Compound	Space group	Case	Functional	Remark	Result
Mg-doped Σ19(331)[1$\bar{1}$0] symmetric tilt GB of fcc Al	-	solute concentration at the boundary of 1 atom/0.87 nm²	r2SCAN meta-GGA	only its sign was checked against measurements	Rice-Wang change in the work of separation per solute atom (negative if embrittling) (solute at its most stable site on either fracture surface) -0.26 eV; change in the work of separation per area (solute at its most stable site on either fracture surface) -0.05 J/m²
amorphous InGaZnO4 of low density (5.53 g/cm³)	-	In atom (with a share of the trapped electrons; neighbours O at 2.17, 2.22 and 2.22 Å; nearest metal Zn at 3.07 Å; 1.48 Å from the defect) at an O vacancy with one H 2.6 Å away (charge -1; as H on metal; the missing O was bonded to 2 In and 1 Zn; the metals nearest to the vacant site are In at 1.5 Å, In at 1.9 Å, Zn at 3.3 Å, Zn at 3.4 Å and Zn at 3.5 Å)	HSE06 ΔSCF on r²SCAN geometries	not checked against measurements; a learned potential made the glass; the structure isn't a minimum in HSE06; metals trap two of the electrons, and in HSE06 such forms are almost never as stable as charge +1; without the cell's charged background, about 0.2 eV higher per unit of positive charge	core-level In 3d binding-energy shift (relative to its element's mean in the defect-free film) -0.07 eV
reaction SiF$_3$-OGa(OH)$_2$(H$_2$O) + OH⁻ (aqueous Si–O cleavage, Ga silicate cluster model)	-	3 additional explicit H₂O, etchant at 1 mol L⁻¹, alternative pathway (associative) rather than the lowest found	PBE0-D3(BJ)/SMD//B3LYP-D4	this method missed its lab check; the metal has fewer neighbors than in many solids, so may react far more easily than its film; the metal may hold too few waters; forms with a further bridge, which can be much lower, were left out	Gibbs energy barrier at 25 °C (largest rise from the reactants or any minimum reached first) 38.0 kJ/mol
fluorine incorporated interstitially at the coincidence phase boundary between (111)-oriented NiSi$_2$ and (111)-oriented cubic (3C) SiC with each terminated by Si	-	area per solute 1.13 nm², supercell with 9:13 surface cells, rotation angle 13.9°, in-plane strains in SiC of 2.9% and 2.9%	DFT (PBEsol)	the same calculation in r2SCAN missed its lab check; an idealized interface, with no sites tried inside the SiC; the conductor would break within itself first	Rice-Wang change in the work of separation per solute atom (negative if embrittling) (solute on the NiSi2 fracture surface) -1.88 eV
amorphous oxide with a metal composition of In:Ga:Zn = 2:1:3	-	In atom (bonded to 6 O; to 5 O without the defect; 3.15 Å from the defect) at interstitial H (charge -1; as H on metal; nearest metals Ga at 1.6 Å, Zn at 1.9 Å, Zn at 3.1 Å, In at 3.2 Å and In at 3.3 Å)	LAK on r²SCAN geometries	such values missed their lab check, which had only other elements; a learned potential made the glass; usually not the lowest form at this charge; includes a lasting rearrangement of the glass	quadrupole coupling C_Q of ¹¹⁵In -415 MHz
parallel bilayer of GaSe-type InS in AbbA BccB stacking	-	atomic planes listed from the bottom, A/B/C for anions and a/b/c for cations	r²SCAN+rVV10	not checked against measurements	valence band maximum relative to the vacuum above (at 0.18 of the way from Γ to K) -6.376 eV; share of the valence band maximum on layer 1 from the bottom 52 %; share of the valence band maximum on layer 2 from the bottom 48 %; conduction band minimum relative to the vacuum above (at Γ) -4.517 eV; share of the conduction band minimum on layer 1 from the bottom 47 %; share of the conduction band minimum on layer 2 from the bottom 53 %
N on Si's site with added H near the interface of Si3N4 on Si(001)	-	2.1 Å into the Si from interface 1	HSE06 hybrid DFT	one site in one model	net spin moment (charge state +2) 0.00 μB
diamond cubic Si	-	$\mathrm{Cr_{i}}$–$\mathrm{Sn_{Si}}$, charge +1, spin 5/2, about C2v symmetry, nucleus: Si with 4 Si at 2.34 to 2.36 Å, 4.54 Å from the atom with the most spin, mean of 4 alike	PBEsol on HSE06 geometries	-	net spin on the atom (in its Voronoi cell) 0.012 electrons
B-site-doped BP (F-43m) with 6.7×10²⁰ C atoms per cm³ (1.56% of that sublattice)	-	periodic dopants in the neutral charge state, lattice vectors of the r2SCAN-relaxed undoped host, spin-orbit effects omitted	r2SCAN meta-GGA	the same calculation in HSE06 missed its lab check	optical effective mass (undoped host with as many electrons in rigid bands) 0.376 m_e; unscreened plasma energy (undoped host with as many electrons in rigid bands) 1.57 eV
amorphous In-Ga-Zn oxide (In:Ga:Zn = 10:1:1)	-	O atom (bonded to 2 In and 1 Ga; 2.96 Å from the defect) at an O vacancy holding two H (charge 0; as two H on metals; the missing O was bonded to 2 In and 1 Ga; nearest metals In at 1.8 Å, In at 2.1 Å, Ga at 2.9 Å, In at 3.2 Å and In at 3.5 Å)	HSE06 on r²SCAN geometries	such values missed their lab check; a learned potential made the glass	quadrupole coupling C_Q of ¹⁷O 5.55 MHz
Mg_Nb substitutional defect in amorphous NbN	-	arithmetic mean over sites	r2SCAN meta-GGA	not checked against measurements; a learned potential made the glass	substitution energy (against bulk Mg and bulk Nb) 0.53 eV
amorphous In-Ga oxide (In:Ga = 1:5)	-	O atom (neighbours Ga at 1.77 Å (which has 4 O), Ga at 1.82 Å (3 O); 2.96 Å from the defect) at an O vacancy (charge 0; the missing O was bonded to 3 Ga; nearest metals Ga at 1.5 Å, Ga at 1.5 Å, Ga at 3.4 Å, Ga at 3.7 Å and Ga at 3.7 Å)	HSE06 on r²SCAN geometries	such values missed their lab check; a learned potential made the glass; includes a lasting rearrangement of the glass	quadrupole coupling C_Q of ¹⁷O -6.06 MHz; field-gradient asymmetry η 0.23
Al$_7$BN$_8$	Cm	$\mathrm{Ni_{B}}$, ordered alloy	DD-RSH-CAM	a charge may not be stable; a further charge may be stable; this method missed its lab check	highest stable charge 3 e; lowest stable charge -2 e
R3m γ-InSe with 2% Br_Se (Br concentration 3.4×10²⁰ cm⁻³)	-	bulk layered crystal, neutral dopants (q = 0) in a periodic array, site coordinated by 3 In in the higher-z half of its layer, cell vectors fixed at the undoped r2SCAN+rVV10 lattice, site symmetry 3m, no spin-orbit interaction	LAK on r²SCAN+rVV10 geometries	not checked against measurements; another form is close in energy, and other methods may prefer it	shift of the valence band edge on doping (aligned at the host's cores) -0.034 eV; spectral weight kept by the valence band edge 98 %; share of the valence band edge on Br 0.4 %; shift of the conduction band edge on doping (aligned at the host's cores) -0.050 eV; spectral weight kept by the conduction band edge 98 %; share of the conduction band edge on Br 1.0 %
amorphous In2O3	-	O atom (bonded to 3 In at 2.01 to 2.14 Å), defect-free, quenched sample 5	r²SCAN with semicore states	such values missed their lab check; a learned potential made the glass	quadrupole coupling C_Q of ¹⁷O 4.47 MHz
a-Zn$_2$SiO$_4$	-	reaction Si-O + HCl → Si-Cl + H-O of one molecule with one Si-O bond, for cleavage of an individual 1.65 Å Si–O bond chosen for a low-lying transition state, target Si bearing 4 O, departing O shared by 1 Si and 3 Zn at 89°, 121° and 123° to that bond	r²SCAN+rVV10	a learned potential made the glass; other bonds change too; the molecule splits at another bond first; the attacked bond doesn't fully break	zero-point correction to the reaction energy (from the free gas and the empty glass) 0.17 eV